According to r²SCAN+rVV10, LaSn2Sb (space group P4/mmm) has an imaginary part of the interband dielectric function at 0.5 eV of 75, an imaginary part of the interband dielectric function at 0.75 eV of 45, an imaginary part of the interband dielectric function at 1 eV of 30, an imaginary part of the interband dielectric function at 1.25 eV of 27, an imaginary part of the interband dielectric function at 1.5 eV of 24 and an imaginary part of the interband dielectric function at 2 eV of 19.
At the DFT-r2SCAN level, polydymite (Ni3S4) shows an imaginary part of the interband dielectric function at 3 eV of 10 and an imaginary part of the interband dielectric function at 5 eV of 4.3.
At the DFT-r2SCAN level, CuPtRhSc (space group Pmmm, no. 47) shows an imaginary part of the interband dielectric function at 3 eV of 20 and an imaginary part of the interband dielectric function at 5 eV of 7.9.
At the DFT-r2SCAN level, Sn3AuLa2 (space group Fmmm, no. 69) shows an imaginary part of the interband dielectric function at 0.5 eV of 43, an imaginary part of the interband dielectric function at 0.75 eV of 25, an imaginary part of the interband dielectric function at 1 eV of 31, an imaginary part of the interband dielectric function at 1.25 eV of 31, an imaginary part of the interband dielectric function at 1.5 eV of 29 and an imaginary part of the interband dielectric function at 2 eV of 17.
At the DFT-r2SCAN level, half-Heusler MnCoTe shows an imaginary part of the interband dielectric function at 0.5 eV of 11, an imaginary part of the interband dielectric function at 0.75 eV of 4.2, an imaginary part of the interband dielectric function at 1 eV of 3.5, an imaginary part of the interband dielectric function at 1.25 eV of 6.2, an imaginary part of the interband dielectric function at 1.5 eV of 8.1 and an imaginary part of the interband dielectric function at 2 eV of 12.
According to DFT-r2SCAN, LaPd2Al5 (space group Immm) has an imaginary part of the interband dielectric function at 0.5 eV of 38, an imaginary part of the interband dielectric function at 0.75 eV of 36, an imaginary part of the interband dielectric function at 1 eV of 24, an imaginary part of the interband dielectric function at 1.25 eV of 20, an imaginary part of the interband dielectric function at 1.5 eV of 19 and an imaginary part of the interband dielectric function at 2 eV of 25.
At the DFT-r2SCAN level, Mg2BaSi (space group P4/nmm, no. 129) shows an imaginary part of the interband dielectric function at 3 eV of 13 and an imaginary part of the interband dielectric function at 5 eV of 4.7.
According to DFT-r2SCAN, Ni9Mn2Ge (space group P4/mmm, no. 123) has an imaginary part of the interband dielectric function at 0.5 eV of 44, an imaginary part of the interband dielectric function at 0.75 eV of 37, an imaginary part of the interband dielectric function at 1 eV of 37, an imaginary part of the interband dielectric function at 1.25 eV of 35, an imaginary part of the interband dielectric function at 1.5 eV of 29 and an imaginary part of the interband dielectric function at 2 eV of 28.